Computed values

ωB97M-V//r2SCAN+rVV10 predicts that the reaction Sn* + 4 F* + CH3SH(g) → Sn vacancy + SnF3(SCH3)(g) + HF(g) at a top Sn atom (originally bonded to 5 O and 1 F) on fluorinated rutile SnO2(110), with 9.3 F per nm² (1.29 nm² cell) (remark: r2SCAN+rVV10 missed its lab check on which materials etch; sensitive to the slab's thickness) has an overall reaction energy per atom removed of 5.62 eV.

DD-r2SCAN predicts that Co$_\text{i}$ in cubic boron monoarsenide (space group F$\bar{4}$3m, #216) (at the energy minimum of the migration path) (remark: not checked against measurements) has a relaxation volume in charge state 0 of 7.9 Å3.

HSE06 (partly with r2SCAN force constants) + T-matrix and Boltzmann transport gives H$_\text{N}$ in zinc-blende boron nitride (charge state 0, optimized geometry with off-center H, 1E20 defects/cc) (remark: the same calculation in r2SCAN missed its lab check; from a small supercell, whose images affect the defect strongly; rough, as a distortion around the defect is nearly unstable) an avg. phonon-defect scattering rate (ΔIFC only, f = 3 THz) of 1.3 ns⁻¹, an avg. phonon-defect scattering rate (ΔIFC only, f = 4 THz) of 9.6 ns⁻¹, an avg. phonon-defect scattering rate (ΔIFC only, f = 6 THz) of 240 ns⁻¹, an avg. phonon-defect scattering rate (ΔIFC only, f = 8 THz) of 36 ns⁻¹, an avg. phonon-defect scattering rate (ΔIFC only, f = 12 THz) of 180 ns⁻¹ and an avg. phonon-defect scattering rate (ΔIFC only, f = 16 THz) of 140 ns⁻¹.

r2SCAN-D4//ωB97X-D3(BJ) predicts that the encounter complex of the gas-phase protolysis Zr(N(CH$_3$)$_2$)4 + HCOOH → Zr(N(CH$_3$)$_2$)3(HCOO) + HN(CH$_3$)$_2$ (S = 0) (remark: not checked against measurements) has a relative enthalpy ΔH at 298 K (isolated reactants taken as zero) of -52.2 kJ mol⁻¹.

r2SCAN gives Sn on La's site in hexagonal La2O3 (space group P-3m1) (net spin 0 μB at charge +1 and 1 μB at charge 0, in a metastable form at charge 0) (remark: one charge is never the lowest (negative U); the host also self-traps holes; such energies were too low in their lab check) a vertical emission energy for radiative capture of a hole by the defect in charge state 0 of 0.80 eV.

binary-encounter-Bethe (BEB) theory on G0W0 levels//ωB97X-D3(BJ) predicts that gaseous Ge(OH)2 (name: dihydroxogermanium) (remark: this method missed its lab check) has a σ$_{max}$ (total electron-impact ionization) of 7.36 Å².

PBE0-D3(BJ)/SMD//B3LYP-D4 gives the Si-Si cleavage reaction between F⁻(aq) and the SiH(SiH$_3$)$_2$-SiH$_3$ cluster model of silicon (with 2 extra explicit water molecules and 1 M etchant, via an associative route) (remark: this method missed its lab check; the change with temperature is unreliable) a log10 k (Eyring, per bond, k in s⁻¹, 80 °C, 1 M etchant) of -4.5.

harmonic transition-state theory on rev-vdW-DF2 gives the reaction HCl* → Cl* + H* on Si-terminated tetragonal WSi2(112) precovered with 12.1 F per nm² (1.24 nm² cell) (remark: this method missed its lab check on clean surfaces' barriers; the surface itself rearranges; the layer has a lower arrangement that the search missed; the layer rearranges into a higher form than its reference, and a lower one may exist; the search may have missed a lower arrangement of the layer; may include a further rebuilding of the surface; the saddle is mainly another motion than the bond's breaking) a base-10 logarithm of the forward reaction rate constant in s⁻¹ at 200 °C of 2.5, a base-10 logarithm of the forward reaction rate constant in s⁻¹ at 300 °C of 4.2 and a base-10 logarithm of the forward reaction rate constant in s⁻¹ at 400 °C of 5.3.